DFT results

Within r2SCAN ΔSCF on r2SCAN+rVV10 geometries, a Si atom (in H3O3Si; bonded to 2 H and O, and to O of the surface) of the adsorbed product of the step O-SiH3* + O3 → O-SiH2(OOOH)* (earlier: SiH3(NiPr2) binds at O-H and loses NiPr2 as HNiPr2) on low-cristobalite SiO2 (101) facet terminated by single silanols at 4.9/nm² (coverage 0.61 per nm²) (remark: not checked against measurements; the product may have lower forms) is found to have a Si 2p3/2 core-level shift with respect to gaseous SiH3(NiPr2) (its Si bound to 3 H and N) of 1.41 eV, an initial-state part of the Si 2p3/2 shift (relative to Si bonded to 3 H and N in gaseous SiH3(NiPr2)) of 1.69 eV and a final-state (screening) part of the Si 2p3/2 shift (relative to Si bonded to 3 H and N in gaseous SiH3(NiPr2)) of -0.28 eV.
A Si atom (in Cl3Si; bonded to 3 Cl, and to O of the surface) of reacted SiCl4 (split into Cl3Si (on Ir and O) and Cl (on Ir)) on Ir(111)-(2×2) with 0.25 ML of O in fcc sites (coverage 0.98 per nm²) was studied in PBEsol ΔSCF on r2SCAN+rVV10 geometries (remark: not checked against measurements; other products may be lower), where its Si 2p3/2 binding energy shift relative to Si bonded to 4 Cl in gas-phase SiCl4, with the work function of the adsorbate-free surface added equals -2.27 eV.
A Si atom (bonded to 2 Cl, and to 3 Ru of the surface) of intact adsorbed SiCl2 on clean Ru(0001) surface (coverage 0.99 per nm²) was studied in RPBE ΔSCF on r2SCAN+rVV10 geometries (remark: not checked against measurements; at best metastable, as a reacted form is lower), where its Si 2p3/2 binding energy shift relative to Si bonded to 2 Cl in gas-phase SiCl2, with the work function of the adsorbate-free surface added equals -4.12 eV.
Within PBEsol ΔSCF on r2SCAN+rVV10 geometries, a Si atom (bonded to 2 N and 2 C) of intact adsorbed SiMe2(NMe2)2 on bare CoSi2(111), ending in a Si-Co-Si trilayer (coverage 0.91 per nm²) (remark: not checked against measurements; the hole is probably overscreened in this small cell) is found to have a core-level Si 2p3/2 binding-energy shift (relative to Si bonded to 2 N and 2 C in gaseous SiMe2(NMe2)2, after adding the adsorbate-free surface's work function) of 1.61 eV.
A Si atom (bonded to 3 Cl and Si, and to O of the surface) of intact adsorbed Si2Cl6 on hydroxylated α-Al2O3 (0001) facet with bridge-bonded OH at a surface concentration of 15.3/nm² (coverage 0.73 per nm²) was studied in r2SCAN ΔSCF on r2SCAN+rVV10 geometries (remark: not checked against measurements; partly dissociated, with a bond stretched by over 18%; a bond of the surface opens), where its Si 2p3/2 BE shift (reference: Si attached to Si and 3 Cl in Si2Cl6 vapor) equals -2.95 eV, its initial-state Si 2p3/2 binding energy shift with respect to Si bound to 3 Cl and another Si in gaseous Si2Cl6 equals -2.04 eV and its final-state contribution to the Si 2p3/2 core-level shift relative to Si bonded to 3 Cl and Si in gas-phase Si2Cl6 equals -0.91 eV.
A Si atom (in ISi; bonded to I, and to 2 Ru of the surface) of reacted SiI4 (split into ISi (on Ru) and 3 × I (on Ru)) on bare RuAl (110) substrate (coverage 1.00 per nm²) was studied in r2SCAN ΔSCF on r2SCAN+rVV10 geometries (remark: not checked against measurements; other products may be lower), where its Si 2p3/2 binding energy shift relative to Si bonded to 4 I in gas-phase SiI4, with the work function of the adsorbate-free surface added equals -4.49 eV, its initial-state contribution to ΔCEBE(Si 2p3/2) w.r.t. Si bonded to 4 I in an isolated SiI4 molecule, with the work function φ of the adsorbate-free slab added equals -2.01 eV and its Si 2p3/2 binding-energy shift due to final-state effects, relative to silicon bonded to 4 iodine atoms in gaseous SiI4, after adding the work function of the surface without adsorbates equals -2.48 eV.
A Si atom (bonded to 4 O, and to O of the surface) of intact adsorbed Si(OEt)4 on a-HfO2 (6.7 OH/nm²) (coverage 0.84 per nm²) was studied in HSE06 ΔSCF on r2SCAN+rVV10 geometries (remark: not checked against measurements; one small patch, and a learned potential made the glass; a bond of the surface opens), where its core-level Si 2p3/2 binding-energy shift (relative to Si bonded to 4 O in gaseous Si(OEt)4) equals 0.13 eV.
A Si atom (bonded to 2 Cl, and to 2 Si of the surface) of intact adsorbed SiCl2 on bare Si(100) slab with p(2×2) dimer buckling (coverage 0.85 per nm²) was studied in HSE06 ΔSCF on r2SCAN+rVV10 geometries (remark: not checked against measurements; at best metastable, as a reacted form is lower), where its Si 2p3/2 XPS peak shift in binding energy, referenced to Si with 2 bonded Cl neighbours in SiCl2 vapour equals -3.26 eV.